Calculated properties

With r²SCAN, we obtain for potassium dihydrogen vanadate (P2_1) a K_0 of 19 GPa.
With r²SCAN, we obtain for Hf9Os8Pd8Ti3 (C2/m) a G-modulus of 91 GPa and a modulus of elasticity of 238 GPa.
Calculations on Ir16O48Sr7Zn (P31m) with r²SCAN yield a K_0 of 90 GPa.
Calculations on Ba4Mn3O32P8Po (C2/m) with r2SCAN+U yield a volume of 13.8 Å^3/atom.
With GGA-PBEsol, we obtain for the (110) surface of ZrAg6Al2 (I4/mmm) a WF of 4.34 eV.
With HSE, we obtain for BaBe4N4Sr (P4/nbm) a volume of 12.5 Å^3/atom.
Calculations on BeCd3O4 (Pmn2_1) with G₀W₀@r2SCAN (with r2SCAN's spin-orbit coupling added) yield a theoretical minimum direct band gap (G0W0+SOC) of 1.99 eV and a theoretical offset of the smallest direct gap above the band gap in G0W0 with SOC of 0.00 eV.
With r2SCAN+rVV10, we obtain for zincblende scandium phosphide a magnetization M of 0.00 μB/atom.